DFT results

At the HSE06 level, tetragonal P42/nmc Hf0.75Zr0.25O2 with Ba substituting 6.25% of the cation sites and charge-compensating vacancies on 3.12% of the O sites (stress-free, one quasi-random Hf23Zr7Ba2O62 cell) (remark: not checked against measurements; the tetragonal cell is distorted, and is tetragonal only on average) shows a computed band gap Eg (counting any defect levels) of 5.66 eV.
According to HSE06 on r2SCAN+rVV10 geometries, anion-site P-doped (4.17%) layered hexagonal GaN, constrained flat (stress-free, Ga48P2N46 cell) (remark: this method missed its lab check) has a computed band gap Eg (counting any defect levels) of 2.48 eV.
At the PBEsol level, B1-phase AlN with Sb occupying 8.33% of cation sites (stress-free, one quasi-random Al44Sb4N48 cell) (remark: the same calculation in HSE06 missed its lab check) shows a computed band gap Eg (counting any defect levels) of 1.72 eV.
At the HSE06 on r2SCAN+rVV10 geometries level, polar orthorhombic (Pca21) Hf0.5Zr0.5O2 with Sc on 12.5% of the cation sites and compensating vacancies on 3.12% of the O sites ((111) film at +2% biaxial strain, one quasi-random Hf14Zr14Sc4O62 cell, uniform polarization reversal with the polar and spacer layers swapping roles) (remark: the polar phase is strongly distorted) shows a computed band gap Eg (at the transition state) of 5.32 eV.